Q: What does r²SCAN with HSE06 band edges give for a niobium-on-hafnium substitution in o-HfO2 in Pca21 (chemical potentials referenced to the elemental phases) (remark: not checked against measurements)?
A: The formation energy with Fermi level in mid gap is 2.62 eV and the most stable charge with Fermi level in mid gap is 1 e.

Task: estimate the r²SCAN on r²SCAN+rVV10 geometries result for a surface Mo atom (bonded to 10 Mo, and to Al of the adsorbate; level with the adsorbate-free surface's top heavy atom) beside reacted AlMe2Cl (split into C2H6Al (on Mo) and Cl (on Mo)) on bare (110)-oriented molybdenum surface (θ = 0.89 nm⁻²) (remark: other products may be lower).
Answer: Bader charge of Mo (ground state) -0.28 e and Bader charge of Mo (with the core hole, counting its charge) -0.75 e

Task: estimate the ωB97M-V//ωB97X-D3(BJ) result for dissociative ionization of gaseous ZrFCl into ZrCl + F⁺ + 2 e⁻ by electron impact (remark: not checked against measurements; a ground state's spin is unsure).
Answer: thermochemical threshold energy at 0 K 24.26 eV

Q: What does binary-encounter-Bethe (BEB) theory on Hartree-Fock orbitals with an ωB97M-V threshold give for gaseous GeMe4 (name: tetramethylgermane) (remark: not checked against measurements)?
A: The total electron-impact ionization cross section at 12 eV is 0.834 Å², the total electron-impact ionization cross section at 15 eV is 2.18 Å², the total electron-impact ionization cross section at 20 eV is 5.98 Å², the total electron-impact ionization cross section at 30 eV is 11.2 Å², the total electron-impact ionization cross section at 50 eV is 15.2 Å² and the total electron-impact ionization cross section at 70 eV is 15.8 Å².

Task: estimate the transition-state theory on rev-vdW-DF2//r²SCAN+rVV10 result for the reaction Ru(dmpd)2 → C14H21Ru* + H* (by C-H scission; Ru(dmpd)2 = bis(2,4-dimethylpentadienyl)ruthenium) at a full inhibitor layer of (dimethylamino)trimethylsilane (bound by SiMe3(NMe2) → SiC5H14N* + ½ H2; 1.9 per nm²), less one molecule per cell, on Ru (0001), bare (in-plane cell area 1.57 nm², pressure of the gas 10 Pa) (remark: not checked against measurements; the inhibitors move aside, over an unknown barrier; with estimated vibrations).
Answer: Arrhenius activation energy of the reaction from the adsorbed state (250 °C) 0.05 eV, log10 of the rate constant of the reaction from the adsorbed state in s⁻¹ (250 °C) 12.6, log10 of the reverse rate constant in s⁻¹ (250 °C) 6.9 and log10 of the reaction probability per collision (250 °C) 0.0

Task: estimate the r²SCAN result for an unsupported nanowire of diameter 1.27 nm with its axis along [111], made of Cu in Fm-3m (69 atoms/cell) (remark: not checked against measurements).
Answer: excess energy over the bulk crystal (0 K) 0.431 eV/atom and excess energy per nominal surface area (0 K) 1.92 J/m²

Task: estimate the r²SCAN result for an antimony-on-nitrogen substitution in beta-Si3N4 in P63/m (N site type: 3 × Si at mean 1.74 Å, spin polarization 0 μB at q = -2 and 1 μB at q = -3) (remark: it has rearranged away from the named sites; one charge is never the lowest (negative U); this method missed its lab check).
Answer: transition level above valence band (-2/-3) 4.57 eV and transition level below conduction band (-2/-3) 0.42 eV

Task: estimate the ωB97M-V//ωB97X-D3(BJ) result for the appearance of W⁺ from gas-phase WO under electron impact (co-products: O + 2 e⁻) (remark: not checked against measurements; includes a large, rough spin-orbit shift; a ground state's spin is unsure).
Answer: thermochemical threshold energy at 0 K 14.89 eV

Q: What does LAK on r²SCAN geometries give for a Zn atom (bonded to 4 O at 1.89 to 2.04 Å) in a-InGaZnO (In:Ga:Zn = 4:2:3) (defect-free, melt-quenched sample 1) (remark: such values missed their lab check; a learned potential made the glass)?
A: The quadrupole coupling C_Q of ⁶⁷Zn is 19.6 MHz.

Task: estimate the r²SCAN result for C on Si's site next to F on O's site in α-quartz SiO2 in P3221 (charge -1) (remark: such values missed their lab check; the frozen core may make Si's shifts 10 to 20% too large).
Answer: initial-state Si 2p binding-energy shift from the perfect crystal (one atom 1.3 Å from the defect's centre) -0.81 eV, initial-state Si 2p binding-energy shift from the perfect crystal (one atom 2.9 Å from the defect's centre) -0.59 eV, initial-state Si 2p binding-energy shift from the perfect crystal (one atom 3.5 Å from the defect's centre) -0.76 eV, initial-state Si 2p binding-energy shift from the perfect crystal (one atom 3.6 Å from the defect's centre) -0.86 eV, initial-state Si 2p binding-energy shift from the perfect crystal (one atom 3.9 Å from the defect's centre) -0.65 eV and initial-state Si 2p binding-energy shift from the perfect crystal (one atom 4.2 Å from the defect's centre) -1.00 eV

Task: estimate the scalar-relativistic PBE0 result for a two-atom system of uncharged Ar and Ru in free space (lowest-energy electronic solution found, vs. two non-interacting atoms) (remark: not checked against measurements).
Answer: interaction energy (2 Å apart) 2.053 eV, interaction energy (2.2 Å apart) 1.216 eV, interaction energy (2.4 Å apart) 0.615 eV, interaction energy (2.6 Å apart) 0.327 eV, interaction energy (2.8 Å apart) 0.179 eV and interaction energy (3 Å apart) 0.099 eV

Q: What does harmonic transition-state theory on rev-vdW-DF2 give for the reaction iPr-dad* → 2 CH3CH(CH3)NCH* on Ni/Si-terminated NiSi(111) (iPr-dad: 1,4-diisopropyl-1,4-diazabutadiene) (remark: this method missed its lab check on barriers; the surface itself rearranges; the barrier may be too low, as DFT didn't follow the whole path)?
A: The log10 of the forward rate constant in s⁻¹ (200 °C) is 6.8, the log10 of the forward rate constant in s⁻¹ (300 °C) is 8.1 and the log10 of the forward rate constant in s⁻¹ (400 °C) is 8.9.

Task: estimate the r²SCAN ΔSCF on HSE06 geometries result for a Si atom (bonded to 3 N at 1.69 to 1.79 Å and 1 Si at 2.53 Å; 1.8 Å from the defect's centre; 6.7 Å into the amorphous Si3N4 from the interface) at an N vacancy (charge -1; 5.8 Å into the amorphous Si3N4 from the interface) in a stack of SiO2 on Si3N4 (remark: atoms' shifts narrowly missed their lab check; one small model of the interface; the frozen core made Si's shifts 12% too large in test molecules).
Answer: core-level Si 2p binding-energy shift (relative to the mean line inside the amorphous Si3N4 without the defect) -0.93 eV

Q: What does optB88-vdW//rev-vdW-DF2 give for an adlayer of CH on Si-terminated HfSi(210) (axes b < c < a) (1.07 nm² cell) (remark: not checked against measurements)?
A: The mean formation energy per adsorbate (0.9 per nm², against CH4(g) and H2(g)) is 1.04 eV, the mean formation energy per adsorbate (3.7 per nm², against CH4(g) and H2(g)) is 1.08 eV, the mean formation energy per adsorbate (5.6 per nm², against CH4(g) and H2(g)) is 1.20 eV, the mean formation energy per adsorbate (7.5 per nm², against CH4(g) and H2(g)) is 1.27 eV, the mean formation energy per adsorbate (8.4 per nm², against CH4(g) and H2(g)) is 1.35 eV and the mean formation energy per adsorbate (9.4 per nm², against CH4(g) and H2(g)) is 1.44 eV.

Q: What does scalar-relativistic r²SCAN give for a two-atom system of uncharged S and Au in free space (lowest electronic state found, unrestricted calculation)?
A: The net number of unpaired spins (0.7 Å apart) is 1, the net number of unpaired spins (0.8 Å apart) is 1, the net number of unpaired spins (0.9 Å apart) is 1, the net number of unpaired spins (1 Å apart) is 1, the net number of unpaired spins (1.1 Å apart) is 1 and the net number of unpaired spins (1.2 Å apart) is 1.

Q: What does r²SCAN molecular dynamics give for the As recoil in GaAs in F-43m (14.3 eV transferred to an atom coordinated to 4 Ga, single event, 144 atoms per cell, 0 K, initial momentum along [0.75 0.4 1], 54° off the direction to a bonded atom, As lying 3.8 Å downrange at a lateral offset of 1.3 Å)?
A: The number of vacant As sites left is 0.00, the number of vacant Ga sites left is 0.00, the number of atoms left out of place (interstitial, shifted or on another element's site) is 2, the number of atoms that took a like atom's site is 1 and the final distance of the struck atom from its site is 4.0 Å.

Q: What does rev-vdW-DF2 give for one cesium atom on an unsupported 1H-TaS2 monolayer with a pair of sulfur vacancies stacked directly above one another in the two faces (remark: the same calculation in r2SCAN+rVV10 missed its lab check)?
A: The binding energy (at its deepest site, against the free atom, positive if bound) is 3.43 eV, the energy relative to the free atom (at the transition state for passing through) is 1.75 eV, the energy relative to bulk Cs (at its deepest site) is -2.71 eV, the energy relative to bulk Cs (at the transition state for passing through) is 2.46 eV, the energy relative to an adatom on the pristine sheet (at its deepest site) is 0.18 eV and the energy relative to an adatom on the pristine sheet (at the transition state for passing through) is 5.36 eV.

Q: What does PBEsol + Boltzmann transport with a constant mean free path give for Pb3Lu5 in P63/mcm (r2SCAN-relaxed structure) (remark: the same calculation in r2SCAN missed its lab check)?
A: The ordinary weak-field Hall coefficient at 295 K (negative if electron-like) (field along a) is -9.46 ×10⁻¹⁰ m³/C, the ordinary weak-field Hall coefficient at 295 K (negative if electron-like) (field along c) is -7.68 ×10⁻¹⁰ m³/C and the ordinary weak-field Hall coefficient at 295 K (negative if electron-like) (averaged over directions) is -8.87 ×10⁻¹⁰ m³/C.

Task: estimate the HSE result for a pair made of an oxygen interstitial and hydrogen at an interstitial site in ZnGaInO4 in P2/m (ordered cations, spin moment of 0 μB in the +1 charge state and 1 μB in the 0 charge state, with the +1 state in a metastable geometry) (remark: one charge is never the lowest (negative U)).
Answer: transition level above valence band (+1/0) 2.36 eV and transition level below conduction band (+1/0) 0.66 eV

Task: estimate the r²SCAN result for the Σ5 (210)[001] symmetric tilt CSL boundary in L1₂ Al3Sc with Al substituted by Co (1 solute atom per 1.12 nm²) (remark: not checked against measurements).
Answer: segregation energy from a substitutional site in bulk Al3Sc (negative if bound) (most stable site) -0.93 eV

Task: estimate the rev-vdW-DF2 result for W17O47 in P2/m (remark: its phonons are doubtful; open d shells are described poorly without a U).
Answer: highest phonon frequency, without LO-TO splitting 992 cm-1, zero-point energy 0.071 eV/atom and vibrational entropy at 298 K per mole of formula units 1198 J/(mol K)

Q: What does transition-state theory on rev-vdW-DF2//r²SCAN+rVV10 give for the reaction Si2H6 → SiH2(SiH3)* + H* (opening one of the surface's Si-Ge bonds) on Si0.5Ge0.5(100)-(2×1):H (1 H per dimer atom) (in-plane cell area 1.22 nm², pressure of the gas 10 Pa) (remark: this method missed its lab check on sticking probabilities; one random arrangement of the alloy; with estimated vibrations)?
A: The Arrhenius activation energy of the reaction from the adsorbed state (250 °C) is 1.84 eV, the log10 of the rate constant of the reaction from the adsorbed state in s⁻¹ (250 °C) is -5.0, the log10 of the reverse rate constant in s⁻¹ (250 °C) is -5.3 and the log10 of the reaction probability per collision (250 °C) is -18.2.

Q: What does RPBE give for interstitial C at the coincidence interface of Al3Sc(111) with Ru(0001) (one solute atom per 0.87 nm², matched at 3:13 surface cells, rotated by 16.1°, Ru strained by 2.7% and 2.7%) (remark: the same calculation in r2SCAN missed its lab check; an idealized interface, with no sites tried inside the Ru; the conductor would break within itself first)?
A: The Rice-Wang change in the work of separation per solute atom (negative if embrittling) (solute on the Ru fracture surface) is -0.77 eV.

Q: What does ωB97M-V//ωB97X-D3(BJ) give for the gas-phase dissociative electron attachment e⁻ + CCl2Br → CClBr⁻ + Cl (remark: not checked against measurements)?
A: The thermochemical threshold energy at 0 K is 1.19 eV.

Q: What does ωB97M-V//ωB97X-D3(BJ) give for the gas-phase reaction Ru(C2H5)Cp(CO) + cyclo[NHSiH2NHSiH2] → RuH(cyclo[NSiH2NHSiH2])(C2H5)Cp(CO) (second reactant: a molecular model of a silazane ring of two Si; surface modeled: silicon nitride)?
A: The Eckart tunneling factor at the highest transition state (100 °C) is 1.7, the Eckart tunneling factor at the highest transition state (200 °C) is 1.4, the Eckart tunneling factor at the highest transition state (300 °C) is 1.3 and the Eckart tunneling factor at the highest transition state (400 °C) is 1.2.

Q: What does B2GP-PLYP-D3(BJ)//ωB97X-D3(BJ) give for gaseous GaF3(CO) (name: carbonyltrifluorogallium) (remark: not checked against measurements)?
A: The vertical ionization energy is 14.09 eV, the vertical electron affinity is 0.09 eV, the adiabatic electron affinity is 1.71 eV and the anion vertical detachment energy is 2.98 eV.

Q: What does harmonic transition-state theory on RPBE//rev-vdW-DF2 give for the reaction cyclo[C(CH3)(SiI)CHCHCHCH]* → (MeCp)* + SiI* on Si-terminated ZrSi2(021) (axes c < a < b)?
A: The log10 of the forward rate constant in s⁻¹ (200 °C) is 12.3, the log10 of the forward rate constant in s⁻¹ (300 °C) is 12.7, the log10 of the forward rate constant in s⁻¹ (400 °C) is 12.9 and the log10 of the backward rate constant in s⁻¹ (300 °C, per site at unit coverages) is 2.3.

Task: estimate the r²SCAN+rVV10 result for one Cl2 molecule in hydrogenated amorphous silicon carbon nitride (SiCN:H) with 39 at.% H (model composition Si36N22C28H54) (energetically preferred site in one glass model, centered 1.72 Å from the nearest atom of the unperturbed network, closest approach Cl–N at 2.32 Å) (remark: not checked against measurements; the glass is a bond-switching model; for the intact gas, which may also react with the glass).
Answer: solution energy (from the free gas, negative if bound) -0.47 eV and zero-point correction to the solution energy 0.03 eV

Task: estimate the transition-state theory on r²SCAN+rVV10 result for the reaction Si-O + H2S → Si-SH + H-O of one molecule with one Si-O bond in organosilicate glass (SiCOH) with two methyl groups to three Si (modelled as Si27C18O45H54) (at one 1.62 Å bond picked as typical, with the attacked Si bonded to 3 O and 1 C, and the leaving O to 2 Si at an angle of 150° to the bond) (remark: not checked against measurements; the glass is a bond-switching model; rough, as the saddle's unstable mode wasn't resolved; no tunnelling or back reaction).
Answer: log10 of the prefactor in s⁻¹ (including the zero-point term, 900 °C) 11.4

Task: estimate the HSE result for w-AlN:Sc with Sc at 41.7% of cation sites, filling adjacent (0001) cation layers successively (unstrained Al28Sc20N48 supercell) (remark: the same calculation in r2SCAN+rVV10 missed its lab check).
Answer: electromechanical coupling kt² 11.1 %

Task: estimate the ωB97M-V//ωB97X-D3(BJ) result for the gas-phase dissociation [(GaI3)2]⁺ (rearranged) → GaI3⁺ + GaI3 (remark: not checked against measurements).
Answer: dissociation energy at 0 K 1.62 eV

Task: estimate the LAK on r²SCAN geometries result for an In atom (bonded to 6 O at 2.12 to 2.50 Å) in amorphous In-Ga-Zn oxide (In:Ga:Zn = 1:1:2) (defect-free, quenched sample 4) (remark: such values missed their lab check, which had only other elements; a learned potential made the glass).
Answer: quadrupole coupling C_Q of ¹¹⁵In 139 MHz